First-principles data

Formula  Symmetry  Case  Method  Remark  Energy of formation [eV/atom]
Sc4CSeS2  Imma, No. 74  62% unlike-species pairs, Imma ordering  PET-OMAD-S (machine-learned potential)  -  -1.63
MoIr3Si5  P3m1, No. 156  -  HSE06 hybrid DFT  -  -0.56
TiSn3S5Te3  P3m1, No. 156  -  HSE06+D3(BJ)  doubtful: it includes the strain energy of another functional's geometry  -0.54
CuScTe2  I-42d  -  SevenNet-l3i5 (machine-learned potential)  -  -0.63